compound  symmetry  case  functional  onset of empty d states above EC in HSE06-based G0W0 [eV]
TcB6O12  #2  start: HSE06  spin-polarised G0W0@HSE06  0.00
SrFeO3  Pm-3m  start: HSE06  spin-polarised G0W0@HSE06  0.00